ZnTl2SnP4 (I-42m); HSE06; cell volume per atom 24.9 A^3/atom
Al3N2As (P3m1); AM05; cell volume per atom 13.7 A^3/atom
OsGa3 (P42/mnm); r²SCAN; cell volume per atom 17.8 A^3/atom
ordered MgS0.5Se0.5 (R-3m), at 5 GPa; PET-OMAD-S (machine-learned potential); cell volume per atom 17.6 A^3/atom
intermetallic Nb6PtSn (Pm-3); r²SCAN; cell volume per atom 17.9 A^3/atom
intermetallic SrMgLaIn (P4mm); PBEsol; cell volume per atom 31.7 A^3/atom
Li2ZnSnSeTe3 (Cm); PBEsol; cell volume per atom 28.6 A^3/atom
NiCu2Al (P4/mmm); r²SCAN+rVV10; cell volume per atom 11.5 A^3/atom
Mg3N2 (magnesium nitride) (R-3c); PBEsol; cell volume per atom 12.0 A^3/atom
GaAl2P2Sb (I-4m2), at 2 GPa; PBEsol; cell volume per atom 22.4 A^3/atom
intermetallic RhCu2Al3 (P-3m1); HSE03+SOC; cell volume per atom 13.2 A^3/atom
ZrNi2P2 (zirconium nickel phosphide) (I4/mmm), ε_biax = -1% in the (100) plane; r²SCAN+rVV10; cell volume per atom 12.6 A^3/atom
Ga5NP4 (Imm2); r²SCAN+rVV10; cell volume per atom 18.0 A^3/atom
ordered Sr0.25Ca0.75S (Cmmm); r²SCAN; cell volume per atom 24.2 A^3/atom
intermetallic Hf2WPt (Fm-3m); WC; cell volume per atom 17.7 A^3/atom
intermetallic TiCrMo (Imma); HSE06; cell volume per atom 14.8 A^3/atom